Calculated properties

r²SCAN on HSE06 geometries gives an antimony-on-nitrogen substitution in beta-silicon nitride (P63/m, hexagonal) (charge +1, spin 1/2, on the N site with 3 Si at a mean 1.74 Å, about Cs symmetry, nucleus: Si with 4 N at 1.72 to 1.74 Å, 4.17 Å from the atom with the most spin, mean of 2 alike) (remark: this charge is never the stable one) an atomic spin population (Voronoi partitioning) of 0.005 electrons.
r²SCAN predicts that Al migration by the vacancy mechanism in Ta2C (P-3m1) (on Ta's site, paired with a vacancy of Ta, rich limits set by the pure elements or spontaneous vacancies, ignoring other compounds) (remark: this method missed its lab check; diffusion in real samples may be far faster) has an activation energy for diffusion including vacancy formation in the tantalum-rich limit of 8.36 eV and an activation energy for diffusion including vacancy formation in the carbon-rich limit of 7.26 eV.
HSE06 on r²SCAN geometries gives an In atom (bonded to 6 O; 3.75 Å from the defect) at interstitial H (charge -1; as H on metal; nearest metals Zn at 1.8 Å, In at 1.8 Å, Ga at 2.3 Å, Zn at 2.6 Å and In at 3.5 Å) in amorphous In-Ga-Zn oxide (In:Ga:Zn = 3:1:2) (remark: such values missed their lab check, which had only other elements; a learned potential made the glass; usually not the lowest form at this charge) a C_Q(¹¹⁵In) of -68 MHz.
r²SCAN predicts that a Ga atom (bonded to 4 O; 3.36 Å from the defect) at interstitial H (charge -1; as H on metal; nearest metals Ga at 1.5 Å, Ga at 2.5 Å, Ga at 2.6 Å, Zn at 3.2 Å and Ga at 3.4 Å) in InGaZnO4 in a low-density amorphous state at 5.53 g/cm³ (remark: such values missed their lab check; a learned potential made the glass; usually not the lowest form at this charge; includes a lasting rearrangement of the glass) has a ⁷¹Ga NMR quadrupolar coupling parameter C_Q of -21.6 MHz and a η_Q of 0.85.
LAK predicts that GaRhLi2 (F-43m, cubic) (r2SCAN structure) has a specific Sharvin conductance, (001) plane of 0.819 ×10¹⁵ S/m², a specific Sharvin conductance, (110) plane of 0.775 ×10¹⁵ S/m² and a specific Sharvin conductance, (111) plane of 0.777 ×10¹⁵ S/m².
HISS gives an Ga3≡N• dangling bond near the Si3N4/polar GaN interfaces (1.0 Å into the GaN from interface 2, the N face, (000-1), of GaN against Si3N4, Fermi level at the VBM of GaN, against H2 molecules) (remark: one site in one model; a nearby site is lower; a lower state of another sort isn't counted; not checked against measurements) an E^f (q = 0), H-passivated site as reference of 2.11 eV.
r²SCAN+rVV10 predicts that an M-phase (P21/c) Hf0.5Zr0.5O2 (001) film with 6 layers of metal ions and vacuum on both sides (Hf and Zr in alternate planes, with 2 × (O added as a peroxide) on each face per 27 Å² cell) (remark: the same calculation in HSE06 missed its lab check; the k-mesh can miss a band edge) has an ionisation energy from the bulk band edge (face with the higher vacuum level) of 8.84 eV and a bulk-referenced ionization potential on the side with the lower vacuum level of 8.81 eV.
PBEsol ΔSCF on r²SCAN+rVV10 geometries predicts that a Ru atom (bonded to 10 C) of intact adsorbed RuCp2 on HfO2(-111) (monoclinic, hydroxylated, 2.3 terminal OH nm⁻² + 2.3 bridging OH nm⁻²) (coverage 0.76 per nm²) (remark: its lab check passed, but had no case like this; its calibration, in a metal, may not carry over; less sure for a transition metal in a compound) has a Ru 3d5/2 binding energy (referenced to the vacuum level of the adsorbate-free surface, calibrated to one measured line) of 285.36 eV.
ωB97M-V/SMD//B3LYP-D4 with no outer waters predicts that H2PO4⁻ binding to [Mo(H2O)6]³⁺ in water (giving [Mo(H2PO4)(H2O)5]²⁺ + H2O) (ligand, in any protonation state: phosphate) (remark: this method missed its lab check; the method's mean absolute error on like measurements is 8.1 log units) has a base-10 logarithm of the binding constant K at 25 °C of 10.3 and a ΔG° of reaction at 25 °C of -58.7 kJ mol⁻¹.
r²SCAN + transition-state theory with r²SCAN vibrations gives the Si adatom on Si/Ti-terminated FeB-type TiSi(001) (ideal cut, lowest-energy termination) (remark: this method missed its lab check on pure metals' adatoms; this ideal face wouldn't be stable in equilibrium) a log10 of the [010]-direction defect diffusion coefficient in cm²/s at 300 °C of -11.5.
r²SCAN predicts that the complex formed by a hydrogen interstitial defect and an indium-on-tin substitution in cassiterite (tin dioxide) (charge 0, C1 symmetry, local vibrational mode: the 2nd highest of 3, a bend or wag of H across its bond to O) has a harmonic vibrational wavenumber of 1171 cm^-1, an ω_harm (defect H → D) of 854 cm^-1 and a harmonic vibrational frequency with ¹⁸O substituted for ¹⁶O at an O site 0.98 Å from the defect H atom of 1168 cm^-1.
PBEsol + Landauer transport predicts that the W-decorated Σ13(510)/[001] STGB in bcc-Mo (substituting for Mo, 1.32 solute atoms per nm²) (remark: the same calculation in r2SCAN missed its lab check on pure metals' clean boundaries; the solute hardly binds there; the solute's site lies off the boundary plane; may not be converged) has a ΔRA relative to the clean boundary of 0.010 fΩ m², a RA of 0.571 fΩ m², a mean probability of electron backscattering at the interface of 42.0 % and a G/A (Landauer) of 0.7368 ×10¹⁵ S/m².
r²SCAN-D4//ωB97X-D3(BJ) predicts that the gas-phase ion-pair formation e⁻ + Si(iBu)F2 → Si(iBu)F⁺ + F⁻ + e⁻ (remark: not checked against measurements) has a reaction threshold energy from thermochemistry at 0 K of 10.03 eV.
GGA-PBEsol gives non-polar orthorhombic (Pbcn) Hf0.5Zr0.5O2 with Ti on 6.25% of the cation sites (clamped to the polar phase's (001) plane at -2% biaxial strain, in its own lowest orientation, one quasi-random Hf15Zr15Ti2O64 cell) (remark: not checked against measurements) a theoretical bandgap (counting any defect levels) of 3.58 eV.
PBE0-D3(BJ)/SMD//B3LYP-D4 predicts that the Si(NH2)3-NHSiH3 + H3PO4 reaction in water (Si–N bond breaking, silicon nitride cluster model) (3 further explicit waters, etchant at 1 mol/L, associative path) (remark: this method missed its lab check) has a ΔG(separated reactants → adduct IM3) at 25 °C of -35.9 kJ mol⁻¹, a free energy of TS4 (2 hydrogen transfers) relative to the isolated reactants at 25 °C of -29.3 kJ mol⁻¹, a ΔG of adduct intermediate IM4 with respect to the separate reactants at 25 °C of -53.3 kJ mol⁻¹, a ΔG(TS5, Si-N breaking) at 25 °C relative to separated reactants of -31.0 kJ mol⁻¹ and a Gibbs energy ΔG of the post-reactive complex relative to the reactants at infinite separation (25 °C) of -95.5 kJ mol⁻¹.
GGA-PBEsol predicts that the band of the antisymmetric Si-C stretch of CH3 bonded to Si (mixed with the rock of CH3 bonded to Si; one mode per cell) at the reacting site after the step SiMe3(NMe2) → SiMe3* + NMe2* on bare α-Al2O3(0001) (1.4 nm² cell) (remark: the product may have lower forms) has a mean bond length ⟨r⟩ of the stretching bonds of 1.865 Å.